Simulation summary

| formula | symmetry | system | method | remark | result |
|---|---|---|---|---|---|
| Al10InGaN12 | C2/m | - | PBE0 | doubtful: it includes the strain energy of another functional's geometry | enthalpy of mixing ΔH_mix from the C2/m end members Al5InN6 and Al5GaN6 5.990 meV atom⁻¹ |
| NbWSe4 | P-3m1 | bismuth-for-niobium substitution (Bi(Nb)), Bi doping level: 25% | rev-vdW-DF2 | - | density of states N(E) averaged over approximately E_F ± 0.4 eV 0.409 states/eV per atom |
| HfSiO4 | F-43m | (110) surface, 8.8 Å film | DFT-LDA | - | conduction band minimum below the vacuum level 5.51 eV |
| rutile vanadium(IV) oxide(001) surface | P42/mnm | slab thickness = 7.0 Å | revPBE | - | density of states N(E) averaged over approximately E_F ± 0.2 eV 0.436 states/eV per atom; spin polarisation near the Fermi level 94.59 %; largest local magnetic moment (spin contribution) 0.928 μB |